formula, case, method, spontaneous polarization (half the charge switched along c) [μC/cm²], mean travel of the anions relative to the cations [Å], effective charge of an anion over its travel [e]
Y-substituted wurtzite AlN (33.3% cation-site substitution), "ε = 0% (biaxial), (0001) film, Al₃₂Y₁₆N₄₈ SQS supercell, collective wurtzite-to-wurtzite inversion via the layered-hexagonal geometry", r2SCAN+rVV10, 105.7, 1.105, -2.99